First-principles data

Crystal & Symmetry & Case & Theory & Remark & Result \\
\hline
AlAs & No. 216 & Fe substituting for Al at an intrinsic stacking fault (ISF) on (111), defect charge of 0 & r²SCAN & - & Bader charge of Fe at the site nearest the fault plane 0.88 e; nearest-neighbour distance of Fe at the site closest to the fault plane 2.441 angstrom; Q$_{Bader}$(Fe), far from the fault 0.88 e; shortest interatomic distance to Fe at a site far from the fault 2.441 angstrom; defect relaxation volume away from the fault, in the bulk-like region -0.8 Å3 \\
wurtzite Al$_{0.67}$Sc$_{0.33}$N doped with Ge (6.25% of cation sites), charge-compensated by cation vacancies (2.08% of cation sites) & - & unstressed, disorder represented by a single Al$_{28}$Sc$_{16}$Ge$_3$N$_{48}$ quasirandom cell & r2SCAN+rVV10 & not checked against measurements & a 3.268 angstrom; c 5.001 angstrom \\
a-Si$_3$N$_4$ surface bearing 4.3 NH$_2$ groups and 4.3 NH groups per nm² & - & reaction N-H* + HfCl4 → N-HfCl3* + HCl at a full inhibitor layer of hexafluoroacetylacetone (enol) (bound by Hhfac + NH2* → C5HO2F6* + NH3; 1.7 per nm²), 10 Pa gas pressure, 1.16 nm² cell & transition-state theory on optB88-vdW//r2SCAN+rVV10 & not checked against measurements; its edge-sharing tetrahedra may be unusually reactive; one patch of a glass that a learned potential made; the slab has a lower form; with estimated vibrations & log10 of the net rate per site in s⁻¹ at 150 °C, ignoring competing reactions -11.2; log10 of the net rate per site in s⁻¹ at 250 °C, ignoring competing reactions -9.4; log10 of the net rate per site in s⁻¹ at 350 °C, ignoring competing reactions -8.1 \\
4H-SiC & - & carbon divacancy, 4H polytype, charge +1, spin 1/2, on the hexagonal site of C and the quasi-cubic site of C, about Cs symmetry, nucleus: Si with 4 C at 1.88 to 1.92 Å, 3.09 Å from the atom with the most spin, mean of 2 alike & HSE & the isotropic part lacks core polarization & ²⁹Si HFC A$_{xx}$ (principal value of smallest magnitude) -6.67 MHz; ²⁹Si principal hyperfine coupling constant (intermediate in magnitude) -6.72 MHz; silicon-29 hyperfine interaction along the principal axis of strongest coupling -9.66 MHz \\